Calculated properties

wurtzite zinc oxide, +0.8% biaxial strain in the (0001) plane; DFT-PBE; calculated min. direct gap: 0.824 eV; vs observed: unstrained ZnO (wurtzite, P63mc): band gap = 3.4 eV (300 K)
ordered Sn$_{0.25}$Si$_{0.75}$ (space group P$\bar{4}$m2, #115), -2.4% uniaxial strain along [100]; DFT-r2SCAN; volume: 23.1 Å³ per atom
Hf$_{2}$Pd (space group I4/mmm, #139), +1% biaxial strain in the (001) plane, other dimensions held; DFT-PBEsol; average nearest-neighbor distance: 2.869 Å; distance from palladium to the closest atom in its first coordination shell: 2.869 Å; d$_{max}$ from Pd to its first coordination shell: 2.869 Å
cadmium diarsenide (CdAs$_{2}$) (space group I4$_{1}$22, #98), -1.6% biaxial strain in the (001) plane; RPBE; strain energy E$_{s}$: 3.084 meV/atom; average in-plane stress (tensile positive): -0.803 GPa
NbMo2B6 (space group R-3m); DFT-PBEsol; E$_{form}$: -0.50 eV atom⁻¹
ordered RuGe$_{0.5}$Si$_{0.5}$ (space group Fm$\bar{3}$m, #225); DFT-PBEsol (remark: without LO-TO splitting); highest Γ-point phonon frequency: 277 cm^-1
ordered Mg$_{0.5}$Zn$_{0.5}$O (space group P$\bar{4}$m2, #115), -1% biaxial strain in the (100) plane; SCAN; average electron effective mass: 0.29 m₀
RuNbCN (space group R3m, #160); DFT-PBEsol (remark: without LO-TO splitting); highest Γ-point phonon frequency: 753 cm^-1